Computed values

Within PET-OMAD-S+D3(BJ) (machine-learned potential), As substituting for Se (AsSe) (site 1 of 3) in Bi2Sb2S3Se3 (Cm) (1 in 9) is found to have a substitution energy of 1.08 eV.

Sb substituting for Pb (SbPb) in PbSi2N4 (I-42d) (1 in 4) was studied in LDA, where its theoretical largest spacing between adjacent energy levels near the Fermi level equals 0.647 eV and its theoretical highest occupied to lowest unoccupied eigenvalue gap equals 0.000 eV.

A (1 0 0) slab of LaSbTe (P4/nmm) (8.7 Å film) was studied in GGA-PBE, where its CBM depth below vacuum equals 4.15 eV.

CdHgTe2 (I-42d) was studied in r²SCAN (remark: doubtful: it includes the strain energy of another functional's geometry), where its formation energy equals -0.37 eV/atom.

A neutral Ga vacancy (site 2 of 2) in GaBSb2 (P3m1) (32-atom cell) was studied in WC, where its DOS near E_F (about ±0.4 eV) equals 0.156 states/eV per atom.

Within GGA-PBEsol, a (0 1 0) slab of Ta3CN2 (Cm) (4.4 Å film) is found to have a surface energy of 3.36 J m-2.

Within GGA-PBE, a neutral Si vacancy (VSi) in SiC (R3m) (under -1% of biaxial strain in the (111) plane, 54-atom cell) is found to have an average nearest-neighbor outward relaxation at the defect site of 0.175 Å and a largest host-atom relaxation distance of 0.198 Å.

A (0 1 0) slab of NiPtGe2 (Pmn21) (11.2 Å film) was studied in PW91, where its work function Φ equals 4.69 eV.

A (0 1 0) slab of cotunnite-type BaH2 (6.2 Å film) was studied in GGA-PBE, where its E_vac − E_VBM equals 3.57 eV.

Within r²SCAN, AlGaN2 (R3m) is found to have a length of lattice vector a of 3.135 Å, a lattice constant c of 15.36 Å, a D_calc of 4.751 g/cm3, a nearest-neighbor distance averaged over all atoms of 1.902 Å and a separation of the closest pair of atoms of 1.884 Å.

Within GGA-PBEsol, the (100) surface of CoNiSi4 (C2/m) (18.5 Å film) is found to have a nearest-neighbor distance averaged over all atoms of 2.283 Å, a distance between the top and bottom atomic planes of the slab of 16.76 Å and a separation of the closest pair of atoms of 2.248 Å.

Within GGA-PBEsol, a two-dimensional crystal of MoWS3Te (remark: doubtful) is found to have a CBM depth below vacuum of 4.33 eV.

A (0 1 0) slab of Al3AgTaTi (Amm2) (6.0 Å film) was studied in GGA-PBE, where its nearest-neighbor distance averaged over all atoms equals 2.768 Å, its distance between the top and bottom atomic planes of the slab equals 4.211 Å and its separation of the closest pair of atoms equals 2.677 Å.

P substituting for C (PC) in Si2CGe (P63mc) (1 in 8) was studied in GGA-PBEsol, where its DOS near E_F (about ±0.4 eV) equals 0.196 states/eV per atom.

A neutral Se vacancy (VSe) (site 5 of 5) in Cd6Se5Te (P1) (24-atom cell, from the pure elements) was studied in MACE-MPA-0 (machine-learned potential), where its energy of formation equals 2.71 eV.

A (0 0 1) slab of Al4Ni3 (C2/m) (9.0 Å film) was studied in GGA-PBEsol, where its nearest-neighbor distance averaged over all atoms equals 2.375 Å, its distance between the top and bottom atomic planes of the slab equals 7.400 Å and its separation of the closest pair of atoms equals 2.338 Å.